Calculations on Sc on Hf's site next to interstitial Li in monoclinic HfO2 (P21/c) (charge +1, spin 1/2, about C1 symmetry, nucleus: O with 1 Li at 2.14 Å, 1 Sc at 2.19 Å and 2 Hf at 2.21 to 2.27 Å, with the most spin) with DD-PBE0 on HSE06 geometries yield an isotropic ¹⁷O HFCC of -43.2 MHz, an electron–nuclear dipolar coupling constant T for ¹⁷O (A∥ = A$_{iso}$ + 2T) of -118 MHz, an eQV_zz/h at the ¹⁷O nucleus of -13.7 MHz and a N↑ − N↓ in the atom's Voronoi cell of 0.781 electrons.
With PBEsol on rescaled r2SCAN geometries, we obtain for decohesion at a (10$\bar{1}$0) layer of rhenium atoms substituting for tantalum in hexagonal TaN (tantalum nitride) (No. 187) (WC structure type, 2.95 Re/nm² = 1 per 4 primitive 2D cells, no net cell charge, interplanar spacing at the cut 1.70 Å, terminations N and Ta on the two faces) (remark: not checked against measurements; may be of another magnetic state) a change in rigid work of separation per Re atom relative to the pure crystal of -2.14 eV, a critical stress σ$_{c}$ for rigid cleavage, estimated at the r²SCAN peak-stress opening of 52.6 GPa and a peak traction change Δσ$_{max}$/σ$_{max}$,0 relative to the pure crystal (estimated at the r²SCAN peak opening) of -16.4 %.
With rev-vdW-DF2, we obtain for the reaction Al(N(CH3)2)(Cp)* → Al(N(CH3)2)* + (Cp)* on Al/Ru-terminated RuAl(110) a TS Al···C distance (bond cleavage) of 2.69 Å, a ν$_{imag}$ of the transition state (magnitude, slab frozen) of 128 1/cm, a Bader charge on the adsorbate in the transition state (net) of 0.26 e and a ZPE correction to the forward barrier of -0.06 eV.
Calculations on Ru(chd)(CO)3 adsorbed on Ru(10-15) precovered with 1.2 chd per nm² (1.69 nm² cell, chd: 1,3-cyclohexadiene) with RPBE//rev-vdW-DF2 (remark: the same calculation in rev-vdW-DF2 missed its lab check on clean surfaces; an adsorbed state may be short-lived) yield a binding energy to the surface (negative if bound) of -0.91 eV.
With harmonic transition-state theory on optB88-vdW//rev-vdW-DF2, we obtain for the reaction Ni(tmeda)(C2H5)Cl* → Ni(tmeda)(C2H4)Cl* + H* on Al-terminated NiAl(100) (tmeda: tetramethylethylenediamine) (remark: the same calculation in rev-vdW-DF2 missed its lab check on barriers; a bond is so stretched that an adsorbate may be little more than its pieces; the path may rise further; only an estimate, as no saddle converged) a log10 of the reverse rate constant in s⁻¹ at 300 °C, per site at unit coverages of 2.0.
Calculations on a freestanding 1.83-nm-thick (100)-oriented thin film of tetragonal TaP (tantalum phosphide) (No. 109) (11-layer slab) with PBEsol on rescaled r2SCAN geometries (remark: functionals differ widely on its moments) yield a density of states at the Fermi level of 0.270 states/(eV atom).
With optB88-vdW//rev-vdW-DF2, we obtain for the reaction SiH2I2* → SiH2I* + I* on Si-terminated tetragonal MoSi2(112) precovered with 2.4 (CH3)3CN per nm² (1.65 nm² cell) (remark: the same calculation in rev-vdW-DF2 missed its lab check on clean surfaces' barriers) a barrier height from the adsorbed reactant to the transition state of 0.53 eV and an E$_{a}$,rev (from separately adsorbed products) of 1.55 eV.
With PBE0-D3(BJ)//ωB97X-D3(BJ), we obtain for the protolytic elimination of HCl from Ta(CH$_{3}$)$_{3}$ClF + HF to form Ta(CH$_{3}$)$_{3}$F$_{2}$ in the gas phase (remark: the same calculation in ωB97M-V missed its lab check on transition metals' reaction enthalpies) a Δ$_{r}$H(298 K) of -28.8 kJ/mol.
Calculations on the band of the symmetric C-H stretch of CH3 bonded to Si (one mode per cell) at the reacting site after the step SiH3CH3(g) → SiH2CH3* + H* (at neighbouring atoms of two dimers in one row (bare Si and bare Ge)) on clean Si(001)-2×1 (2.4 nm² cell) with PBEsol (remark: not checked against measurements; the product may have lower forms) yield an absolute IR intensity A per cell (E-field perpendicular to the surface) of 0.1 km/mol.
With r²SCAN, we obtain for BP (space group F-43m) doped with 6.7×10²⁰ cm⁻³ Be occupying 1.56% of the B sublattice (periodic dopants in charge state q = 0, undoped lattice parameters from r2SCAN) (remark: the same calculation in HSE06 missed its lab check) a change in m$_{opt}$ with SOC relative to without SOC (undoped host, RBA, matched hole density) of 2 %.
Calculations on a Si dangling bond (backed by two Ge and one O) with added OH (charge 0; 0.4 Å into the amorphous SiO2 from the Si0.75Ge0.25/SiO2 interface at the channel's lower face; nearest its centre are O at 0.5 Å, H at 1.0 Å and Si at 1.3 Å) in a stack of HfO$_{2}$/SiO$_{2}$ on s-Si$_{0.75}$Ge$_{0.25}$(001) (pseudomorphic to Si) with PBEsol on HSE06 geometries (remark: atoms' shifts narrowly missed their lab check; one small model of the interface; the alloy is an ordered stand-in) yield a defect-induced initial-state Si 2p core-level shift for one atom 1.3 Å from the defect center of 0.30 eV, a defect-induced initial-state O 1s core-level shift for one atom 2.5 Å from the defect center of 0.04 eV, a defect-induced initial-state Ge 2p core-level shift for one atom 3.0 Å from the defect center of -0.05 eV, a defect-induced initial-state O 1s core-level shift for one atom 3.0 Å from the defect center of 0.30 eV, a defect-induced initial-state Ge 2p core-level shift for one atom 3.1 Å from the defect center of -0.04 eV and a defect-induced initial-state O 1s core-level shift for one atom 3.5 Å from the defect center of 0.02 eV.
Calculations on the bound vacancy–bromine pair in cubic Cu (copper) (No. 225) (exposed to HBr and H$_{2}$ at 1 bar each, equilibrium vacancy population, compound formation suppressed) with r²SCAN (remark: not checked against measurements) yield a log10 of the bromine solubility (atoms per host atom) at 100 °C of -41.9, a log10 of the bromine solubility (atoms per host atom) at 400 °C of -25.2 and a log10 of the bromine solubility (atoms per host atom) at 800 °C of -17.4.